{"formula": "Au4 V1", "sg": "C2/m", "case": "(001) in-plane biaxial strain of -2.4%, no out-of-plane cell relaxation", "xc": "HSE06", "calculated VBM–CBM gap [eV]": 0.00}